Calculated properties

hybrid DFT (HSE06) predicts that Mg4Cd4O(O2)F12 (R3m) has a calculated band gap of 3.73 eV. r2SCAN+rVV10 gives tetragonal NaHg₂AlTe₄ (I4̄2m, tetragonal) a density of 5.85 g/cm³ and an energy above competing phases of 28 meV/atom.